HSE06 gives Li2MnN2 [P-3m1] (+1.5% uniaxial strain along [1-100], other dimensions held) a magnetic moment of 0.60 μB/atom.
PBE gives CdMnS2 [#8] (-1.2% strain applied along the [100] axis) a magnetic moment of 0.00 μB/atom.
PBEsol predicts that half-Heusler MnPdSb [F-43m] has a magnetic moment of 1.36 μB/atom. In the lab, it shows a saturation moment per atom of 1.32 μB (C1b).
PBE+U predicts that Co2O6RhSb [#146] has a magnetic moment of 0.00 μB/atom.